Benchmark for SmNiB4 (I4/mmm)

Lattice constant c: calculated: DFT (PBE) 8.586 Å | experiment: 8.601 Å (298 K)
Lattice constant a: calculated: DFT (PBE) 7.615 Å | experiment: 7.627 Å (298 K)